Simulation summary

crystal & system & method & remark & result \\
\hline
amorphous indium zinc oxide with an atomic In:Zn ratio of 1:3 & Zn atom (bonded to 4 O at 1.90 to 2.08 Å), defect-free, quenched sample 2 & r2SCAN & such values missed their lab check; a learned potential made the glass & C_Q(⁶⁷Zn) -27.8 MHz; η$_{Q}$ 0.13 \\
amorphous InGaZnO$_{4}$ with a low mass density of 5.53 g cm⁻³ & Zn atom (bonded to 4 O; 3.62 Å from the defect) at an O vacancy (charge 0; the missing O was bonded to 2 In and 1 Ga; nearest metals Ga at 1.2 Å, In at 1.8 Å, In at 2.6 Å, Ga at 3.3 Å and Zn at 3.6 Å) & HSE06 on r²SCAN geometries & such values missed their lab check; a learned potential made the glass & C_Q(⁶⁷Zn) 20.3 MHz \\
amorphous In-Ga-Zn-O (In:Ga:Zn = 5:1:6) & Zn atom (bonded to 4 O at 1.97 to 2.05 Å), defect-free, quenched sample 2 & LAK on r²SCAN geometries & such values missed their lab check; a learned potential made the glass & C_Q(⁶⁷Zn) 17.1 MHz \\
amorphous In-Ga-Zn oxide (In:Ga:Zn = 3:1:2) & Zn atom (bonded to 4 O; 3.20 Å from the defect) at an O vacancy holding one H (charge +1; as H on metal; the missing O was bonded to 2 In, 1 Ga and 1 Zn; nearest metals Zn at 2.0 Å, In at 2.1 Å, Ga at 2.3 Å, In at 2.5 Å and Zn at 3.2 Å) & HSE06 on r²SCAN geometries & such values missed their lab check; a learned potential made the glass & C_Q(⁶⁷Zn) -21.1 MHz \\
amorphous indium zinc oxide with an atomic In:Zn ratio of 1:2 & Zn atom (bonded to 4 O at 1.91 to 1.98 Å), defect-free, quenched sample 1 & HSE06 on r²SCAN geometries & such values missed their lab check; a learned potential made the glass & C_Q(⁶⁷Zn) 13.6 MHz \\
amorphous Ga-Zn oxide (Ga:Zn = 1:2) & Zn atom (bonded to 4 O at 1.89 to 2.14 Å), defect-free, quenched sample 1 & r²SCAN with semicore states & such values missed their lab check; a learned potential made the glass & C_Q(⁶⁷Zn) 26.1 MHz \\
amorphous In-Ga-Zn-O (In:Ga:Zn = 1:3:2) & Zn atom (bonded to 5 O at 2.01 to 2.25 Å), defect-free, quenched sample 4 & HSE06 on r²SCAN geometries & such values missed their lab check; a learned potential made the glass; the sign means little, as η is near 1 & C_Q(⁶⁷Zn) -20.5 MHz \\
amorphous In-Ga-Zn oxide (In:Ga:Zn = 4:2:3) & Zn atom (bonded to 4 O; 2.10 Å from the defect) at an O vacancy (charge +2; the missing O was bonded to 1 In, 1 Ga and 2 Zn; nearest metals Zn at 2.1 Å, In at 2.5 Å, Ga at 2.6 Å, Zn at 2.7 Å and Zn at 3.5 Å) & LAK on r²SCAN geometries & such values missed their lab check; a learned potential made the glass; includes a lasting rearrangement of the glass; the sign means little, as η is near 1 & C_Q(⁶⁷Zn) -18.2 MHz \\
amorphous In-Ga-Zn oxide (In:Ga:Zn = 2:1:3) & Zn atom (bonded to 4 O; 2.53 Å from the defect) at interstitial H (charge -1; as a hydroxyl; nearest metals Ga at 2.4 Å, Zn at 2.5 Å, Zn at 2.5 Å, In at 2.5 Å and Zn at 2.6 Å) & HSE06 on r²SCAN geometries & such values missed their lab check; a learned potential made the glass; it may ionize in a larger cell; metals trap two of the electrons, and in HSE06 such forms are almost never as stable as charge +1; includes a lasting rearrangement of the glass & C_Q(⁶⁷Zn) 28.5 MHz \\
amorphous gallium zinc oxide with an atomic Ga:Zn ratio of 1:1 & Zn atom (bonded to 4 O; 3.75 Å from the defect) at an O vacancy holding two H (charge +2; as one H on metal and a hydroxyl; the missing O was bonded to 2 Ga and 1 Zn; nearest metals Ga at 1.7 Å, Ga at 2.1 Å, Zn at 2.2 Å, Zn at 3.3 Å and Zn at 3.5 Å) & r2SCAN & such values missed their lab check; a learned potential made the glass & C_Q(⁶⁷Zn) 30.0 MHz; η$_{Q}$ 0.12 \\
amorphous In-Ga-Zn-O (In:Ga:Zn = 2:1:1) & Zn atom (neighbours O at 1.91, 1.91 and 1.98 Å; H at 1.74 Å; nearest metal Zn at 3.03 Å; 1.74 Å from the defect) at an O vacancy holding one H (charge +1; as H on metal; the missing O was bonded to 3 In and 1 Zn; nearest metals Zn at 1.9 Å, In at 2.1 Å, In at 2.5 Å, In at 2.6 Å and Zn at 3.5 Å) & LAK on r²SCAN geometries & such values missed their lab check; a learned potential made the glass & C_Q(⁶⁷Zn) -18.1 MHz; η$_{Q}$ 0.87 \\
amorphous In-Ga-Zn-O (In:Ga:Zn = 2:2:1) & Zn atom (bonded to 3 O at 1.88 to 1.98 Å), defect-free, quenched sample 3 & LAK on r²SCAN geometries & such values missed their lab check; a learned potential made the glass & C_Q(⁶⁷Zn) 47.6 MHz \\